We ran HSE on Hf1 Sr2 Te4 [Pbam, No. 55] and found that its theoretical band gap is 1.04 eV.